r2SCAN+D4 run on Cs2K4IBr5 (Cmmm) finished: formation energy referenced to the I4/mmm phases of CsK2Br3 and CsK2I3 = 21.45 meV per atom